Simulation summary

According to r2SCAN, LaPtSi2 (Cmcm) has a N_5d(EF) of La in states/(eV·La atom) of 0.43, a N_4f(EF) of La in states/(eV·La atom) of 0.085, a N_5d(EF) of Pt in states/(eV·Pt atom) of 0.17 and a N_3p(EF) of Si in states/(eV·Si atom) of 0.23.

According to r2SCAN, copper phosphide (Cu4P) (I-42m, No. 121) has a N_3d(EF) of Cu in states/(eV·Cu atom) of 0.050 and a N_3p(EF) of P in states/(eV·P atom) of 0.13.

According to r2SCAN, intermetallic SrAg2Zn4 (I4/mmm, No. 139) has a N_4d(EF) of Sr in states/(eV·Sr atom) of 0.55, a N_4d(EF) of Ag in states/(eV·Ag atom) of 0.043 and a N_3d(EF) of Zn in states/(eV·Zn atom) of 0.005.

At the r2SCAN level, intermetallic Pd3Ag5 (Cmmm, No. 65) shows a N_4d(EF) of Pd in states/(eV·Pd atom) of 0.26 and a N_4d(EF) of Ag in states/(eV·Ag atom) of 0.051.

According to r2SCAN, Mn2VAl (Fm-3m) has a N_3d(EF) of Mn in states/(eV·Mn atom) of 0.33, a N_3d(EF) of V in states/(eV·V atom) of 0.42 and a N_3p(EF) of Al in states/(eV·Al atom) of 0.28.

At the r²SCAN+rVV10 level, Sr12P5N2 (C2/m, No. 12) shows a N_4d(EF) of Sr in states/(eV·Sr atom) of 0.20, a N_3p(EF) of P in states/(eV·P atom) of 0.076 and a N_2p(EF) of N in states/(eV·N atom) of 0.032.

At the r2SCAN level, erbium rhodium silicide (Er2RhSi3) (P6_3/mmc, No. 194) shows a N_5d(EF) of Er in states/(eV·Er atom) of 0.33, a N_4d(EF) of Rh in states/(eV·Rh atom) of 0.27 and a N_3p(EF) of Si in states/(eV·Si atom) of 0.14.

At the r2SCAN level, intermetallic CaRhPd2In4 (R-3m, No. 166) shows a N_3d(EF) of Ca in states/(eV·Ca atom) of 0.32, a N_4d(EF) of Rh in states/(eV·Rh atom) of 0.67, a N_4d(EF) of Pd in states/(eV·Pd atom) of 0.23, a N_5s(EF) of In in states/(eV·In atom) of 0.065 and a N_5p(EF) of In in states/(eV·In atom) of 0.35.

According to r2SCAN, intermetallic BaMg9Al3 (C2/m, No. 12) has a N_5d(EF) of Ba in states/(eV·Ba atom) of 0.69 and a N_3p(EF) of Al in states/(eV·Al atom) of 0.36.

According to r2SCAN, intermetallic ThPd5Cu2 (I4/mmm, No. 139) has a N_6d(EF) of Th in states/(eV·Th atom) of 0.38, a N_5f(EF) of Th in states/(eV·Th atom) of 0.045, a N_4d(EF) of Pd in states/(eV·Pd atom) of 0.082 and a N_3d(EF) of Cu in states/(eV·Cu atom) of 0.088.

According to r2SCAN, intermetallic SrAlSn2 (P2_1/m, No. 11) has a N_4d(EF) of Sr in states/(eV·Sr atom) of 0.12, a N_3p(EF) of Al in states/(eV·Al atom) of 0.19, a N_5s(EF) of Sn in states/(eV·Sn atom) of 0.038 and a N_5p(EF) of Sn in states/(eV·Sn atom) of 0.19.

At the r2SCAN level, ytterbium rhodium boride (YbRh3B2) (P6/mmm, No. 191) shows a N_5d(EF) of Yb in states/(eV·Yb atom) of 0.11, a N_4f(EF) of Yb in states/(eV·Yb atom) of 2.93, a N_4d(EF) of Rh in states/(eV·Rh atom) of 0.21 and a N_2p(EF) of B in states/(eV·B atom) of 0.066.

At the r2SCAN level, intermetallic Mg3AuIn (C2/m, No. 12) shows a N_5d(EF) of Au in states/(eV·Au atom) of 0.043, a N_5s(EF) of In in states/(eV·In atom) of 0.11 and a N_5p(EF) of In in states/(eV·In atom) of 0.52.

According to r2SCAN, BaAg3 (Pmmn) has a N_5d(EF) of Ba in states/(eV·Ba atom) of 0.67 and a N_4d(EF) of Ag in states/(eV·Ag atom) of 0.033.

At the r2SCAN level, intermetallic CaYPt4 (F-43m, No. 216) shows a N_3d(EF) of Ca in states/(eV·Ca atom) of 0.28, a N_4d(EF) of Y in states/(eV·Y atom) of 0.68 and a N_5d(EF) of Pt in states/(eV·Pt atom) of 0.54.

According to r2SCAN, Sr2CuGe2Si (Fmmm) has a N_4d(EF) of Sr in states/(eV·Sr atom) of 0.17, a N_3d(EF) of Cu in states/(eV·Cu atom) of 0.038, a N_4s(EF) of Ge in states/(eV·Ge atom) of 0.003, a N_4p(EF) of Ge in states/(eV·Ge atom) of 0.15 and a N_3p(EF) of Si in states/(eV·Si atom) of 0.13.

At the r2SCAN level, intermetallic Mg2Cu3Ga2 (C2/m, No. 12) shows a N_3d(EF) of Cu in states/(eV·Cu atom) of 0.074, a N_4s(EF) of Ga in states/(eV·Ga atom) of 0.048 and a N_4p(EF) of Ga in states/(eV·Ga atom) of 0.41.

At the r2SCAN level, CoPd2Al3 (P4/mmm) shows a N_3d(EF) of Co in states/(eV·Co atom) of 0.46, a N_4d(EF) of Pd in states/(eV·Pd atom) of 0.22 and a N_3p(EF) of Al in states/(eV·Al atom) of 0.24.

According to r2SCAN, intermetallic La3Pd2Zn9 (Immm, No. 71) has a N_5d(EF) of La in states/(eV·La atom) of 1.10, a N_4f(EF) of La in states/(eV·La atom) of 0.092, a N_4d(EF) of Pd in states/(eV·Pd atom) of 0.14 and a N_3d(EF) of Zn in states/(eV·Zn atom) of 0.009.

At the r2SCAN level, intermetallic BaIr2 (P6/mmm, No. 191) shows a N_5d(EF) of Ba in states/(eV·Ba atom) of 0.18 and a N_5d(EF) of Ir in states/(eV·Ir atom) of 1.33.

According to r²SCAN+rVV10, thallium americium selenide (Tl3AmSe3) (P2_1/m, No. 11) has a N_6s(EF) of Tl in states/(eV·Tl atom) of 0.007, a N_6p(EF) of Tl in states/(eV·Tl atom) of 0.028, a N_6d(EF) of Am in states/(eV·Am atom) of 0.049, a N_5f(EF) of Am in states/(eV·Am atom) of 1.85 and a N_4p(EF) of Se in states/(eV·Se atom) of 0.21.

At the r2SCAN level, magnesium rhodium silicide (Mg3Rh2Si) (Fd-3m, No. 227) shows a N_4d(EF) of Rh in states/(eV·Rh atom) of 0.61 and a N_3p(EF) of Si in states/(eV·Si atom) of 0.51.

At the r2SCAN level, strontium yttrium zinc silicide (Sr2YZn4Si4) (Immm, No. 71) shows a N_4d(EF) of Sr in states/(eV·Sr atom) of 0.48, a N_4d(EF) of Y in states/(eV·Y atom) of 1.06, a N_3d(EF) of Zn in states/(eV·Zn atom) of 0.015 and a N_3p(EF) of Si in states/(eV·Si atom) of 0.25.

At the r2SCAN level, intermetallic YThAl6 (P-6m2, No. 187) shows a N_4d(EF) of Y in states/(eV·Y atom) of 0.22, a N_6d(EF) of Th in states/(eV·Th atom) of 0.21, a N_5f(EF) of Th in states/(eV·Th atom) of 0.16 and a N_3p(EF) of Al in states/(eV·Al atom) of 0.099.